DFT-r2SCAN gives Si on C's site at the Si core of the 90° Shockley partial in SiC (space group F-43m) (Burgers vector 1/6⟨112⟩, line along ⟨110⟩, glide plane (111), core structure: glide set, with the double-period reconstruction, one defect per 12.3 Å of line) (remark: not checked against measurements) a (+2/0) transition level above the bulk valence band maximum for the defect at the dislocation core of 0.74 eV and a charge transition level ε(+1/0) in the bulk, relative to the VBM of 0.12 eV.
DFT-r2SCAN predicts that nickel on the silicon site at the undissociated screw dislocation in silicon (Si) (space group Fd-3m, no. 227) (Burgers vector 1/2⟨110⟩, line along ⟨110⟩, core structure: glide set, reconstructed with a double period, one defect per 15.4 Å of line) (remark: not checked against measurements) has a charge transition level ε(+1/0) in the bulk, relative to the VBM of 0.09 eV and a charge transition level ε(0/-1) in the bulk, relative to the VBM of 0.42 eV.